DFT results

r2SCAN meta-GGA gives Ga<sub>7</sub>As<sub>6</sub>Sb [R3m] (+3% biaxial strain in the (0001) plane, other dimensions held) a ΔE vs. the undeformed cell of 20.52 meV per atom and an avg. in-plane stress (+ = tension) of 4.441 GPa.

PET-OMat-S (machine-learned potential) gives iridium pernitride (IrN<sub>2</sub>) [P2<sub>1</sub>/c] (-0.5% uniaxial strain along [010]) a ΔE vs. the undeformed cell of 0.655 meV per atom and a σ<sub>uniaxial</sub> (tensile > 0) of -4.371 GPa.

SevenNet-l3i5 (machine-learned potential) predicts that Y6C2N [C2/m] (+3% biaxial strain in the (010) plane, other dimensions held) has a ΔE vs. the undeformed cell of 19.38 meV per atom and an avg. in-plane stress (+ = tension) of 4.287 GPa.

rigid-ion Morse (force field) gives rock-salt zinc oxide [Fm-3m] (+1.5% uniaxial strain along [001], other dimensions held) a ΔE vs. the undeformed cell of 1.906 meV per atom and a σ<sub>uniaxial</sub> (tensile > 0) of 4.315 GPa.

PET-OMat-S (machine-learned potential) gives delta-dinickel silicide (+1% uniaxial strain along [010]) a ΔE vs. the undeformed cell of 0.710 meV per atom and a σ<sub>uniaxial</sub> (tensile > 0) of 1.903 GPa.

MACE-MPA-0+D3(BJ) (machine-learned potential) predicts that C<sub>5</sub>H<sub>5</sub>ClIN [P2<sub>1</sub>/m] (-2.25% uniaxial strain along [001], other dimensions held) (remark: doubtful: it relaxed to a cell whose proportions differ from the given one's by over 8%) has a ΔE vs. the undeformed cell of 0.941 meV per atom and a σ<sub>uniaxial</sub> (tensile > 0) of -0.857 GPa.

AM05 gives RbCsH<sub>2</sub> [P4/mmm] (-1.2% biaxial strain in the (110) plane) a ΔE vs. the undeformed cell of 0.662 meV per atom and an avg. in-plane stress (+ = tension) of -0.354 GPa.

PET-OMat-S (machine-learned potential) gives B27 titanium monosilicide (+2.25% shear strain between [001] and [010]) a ΔE vs. the undeformed cell of 1.895 meV per atom and a τ of 1.821 GPa.

r2SCAN meta-GGA gives Cs<sub>2</sub>SiH<sub>6</sub> [Fm-3m] (+2% uniaxial strain along [001], other dimensions held) a ΔE vs. the undeformed cell of 0.410 meV per atom and a σ<sub>uniaxial</sub> (tensile > 0) of 0.555 GPa.

r2SCAN meta-GGA predicts that Hg<sub>4</sub>Se<sub>3</sub>Te [R3m] (+2% biaxial strain in the (0001) plane) has a ΔE vs. the undeformed cell of 5.899 meV per atom and an avg. in-plane stress (+ = tension) of 1.506 GPa.

BLYP gives Bi<sub>2</sub>Ca<sub>5</sub>O<sub>2</sub> [P4/mmm] (+1.2% biaxial strain in the (001) plane) a ΔE vs. the undeformed cell of 2.285 meV per atom and an avg. in-plane stress (+ = tension) of 1.308 GPa.

PET-OMat-S (machine-learned potential) predicts that La2YIn3S6 [C2/m] (+1.5% biaxial strain in the (010) plane) has a ΔE vs. the undeformed cell of 3.087 meV per atom and an avg. in-plane stress (+ = tension) of 1.144 GPa.